Computed values

Task: estimate the r²SCAN+rVV10 result for a 4-atom Ni cluster on the bare RuO2(110) surface (unreacted with the surface) (remark: this method missed its lab check; the slab's magnetism may be an artefact).
Answer: energy of the heaped or upright form relative to the flat-lying form 0.76 eV